1T-RhTe2 in P-3m1 | vdW-DF-cx | ΔHf: -0.38 eV per atom
Y2MoRu3 in #194 | a learned potential, on a structure that the potential relaxed and DFT didn't | mean atomic volume of the structure optimised with a machine-learned potential and not with DFT: 17.95 Å³ per atom | energy of formation ΔEf from a machine-learned interatomic potential at the geometry optimized with that potential rather than DFT: -0.258 eV per atom | MLIP energy above competing phases (MLIP-relaxed structure, no DFT relaxation): -2 meV per atom